Simulation summary

We ran r²SCAN+rVV10 on La₂ScInO₆ (space group C2/m, No. 12) (remark: doubtful) and found that its mh* (harmonic average over directions) is 1.347 m_0.
We ran LDA on C₄H₁₀N₂S₄ (space group P2₁/c, No. 14) and found that its mh* (harmonic average over directions) is 1.307 m_0.
When SnPb2TeO4Br2 (space group Amm2) (+1.2% biaxial strain in the (100) plane) is calculated with GGA-PBEsol, the mh* (harmonic average over directions) is 1.003 m_0, the E(ε) − E(0) is 1.684 meV atom⁻¹ and the average in-plane stress (σxx + σyy)/2 (tensile > 0) is 1.114 GPa.
We ran v2-sregTM on YAlCl6 (space group C2) (remark: doubtful) and found that its mh* (harmonic average over directions) is 2.045 m_0.
When RbGdSeS (space group P2/m) is calculated with GGA-PBEsol, the mh* (harmonic average over directions) is 0.421 m_0, the Hill-averaged shear modulus GH is 24.79 GPa, the E_VRH is 61.78 GPa, the largest local spin magnetic moment μ_spin is 6.929 μ_B, the ν_VRH is 0.246 and the polycrystalline longitudinal sound velocity is 3.792 km/s.
We ran optB88-vdW on NaSbO₃ (space group Cmcm, No. 63) (remark: doubtful) and found that its mh* (harmonic average over directions) is 1.604 m_0.
We ran WC on Cs₂LiInCl₆ (space group Fm-3m, No. 225) (remark: doubtful) and found that its mh* (harmonic average over directions) is 1.427 m_0.
We ran r²SCAN+rVV10 on SnH₃BrClF (space group Pnma, No. 62) and found that its mh* (harmonic average over directions) is 2.892 m_0.
When Nb₂Fe₃Sn₂ (space group R3m, No. 160) is calculated with GGA-PBEsol, the mh* (harmonic average over directions) is 1.080 m_0.
When alpha-nitrogen (N) is calculated with rev-vdW-DF2 (remark: doubtful: the pseudopotential, basis or grid may have caused an error), the mh* (harmonic average over directions) is 7.375 m_0.
When SbS₂ (space group C2/m, No. 12) is calculated with GLLB-SC, the mh* (harmonic average over directions) is 0.382 m_0.
We ran r²SCAN on Ga₂Al₄P₅As (space group Cm, No. 8) (biaxially strained by +3% in the (001) plane) and found that its mh* (harmonic average over directions) is 0.305 m_0, its E(ε) − E(0) is 17.87 meV atom⁻¹ and its average in-plane stress (σxx + σyy)/2 (tensile > 0) is 4.511 GPa.
When LiNbO3-type LiTaO₃ (strained +1.12% in shear between [0001] and [11-20]) is calculated with HSE (remark: doubtful), the mh* (harmonic average over directions) is 2.267 m_0.
When ordered PbCdS₁.₅Se₀.₅ (space group R3m, No. 160) (in the Pb₂Zn₂S₃Se lattice) is calculated with GGA-PBEsol, the mh* (harmonic average over directions) is 0.387 m_0.
When Rb₂CuCl₃ (space group I4/mmm, No. 139) is calculated with GGA-PBEsol, the mh* (harmonic average over directions) is 2.223 m_0, the Hill-averaged shear modulus GH is 6.90 GPa, the E_VRH is 17.84 GPa, the elastic stiffness constant C11 is 18.10 GPa and the elastic stiffness constant C12 is 10.67 GPa.
When Li2MgBeN2 (space group R3m) is calculated with PBEsol+SOC, the mh* (harmonic average over directions) is 0.763 m_0.
We ran TASK on Li₂AgF₃ (space group P-3m1, No. 164) (remark: doubtful) and found that its mh* (harmonic average over directions) is 3.951 m_0.
We ran r²SCAN+D3(BJ) on C2F3N (space group P21/c) (at 1.5 GPa) (remark: doubtful) and found that its mh* (harmonic average over directions) is 5.551 m_0.
When MnTiBr₆ (space group R-3, No. 148) is calculated with r²SCAN (remark: doubtful), the mh* (harmonic average over directions) is 0.918 m_0.
When ZrSnS₂Se₂ (space group P3m1, No. 156) (biaxially strained by +2.4% in the (0001) plane) is calculated with rev-vdW-DF2, the mh* (harmonic average over directions) is 0.569 m_0, the E(ε) − E(0) is 11.10 meV atom⁻¹ and the average in-plane stress (σxx + σyy)/2 (tensile > 0) is 2.999 GPa.
When Pb₃STe₂ (space group P3m1, No. 156) is calculated with r²SCAN, the mh* (harmonic average over directions) is 0.327 m_0.
When Cu₂NbVO₆ (space group R3, No. 146) (uniaxial strain ∥ [0001]: -3%) is calculated with rev-vdW-DF2 (remark: doubtful), the mh* (harmonic average over directions) is 2.791 m_0.
We ran rev-vdW-DF2 on MgCN₂ (space group R-3m, No. 166) (uniaxial strain ∥ [0001]: -2%) and found that its mh* (harmonic average over directions) is 1.181 m_0, its E(ε) − E(0) is 4.973 meV atom⁻¹ and its uniaxial stress σ (positive in tension) is -7.010 GPa.
We ran GGA-PBEsol on HfNb₂WO₁₀ (space group P4, No. 75) (at a pressure of 10 GPa) (remark: doubtful) and found that its mh* (harmonic average over directions) is 0.576 m_0.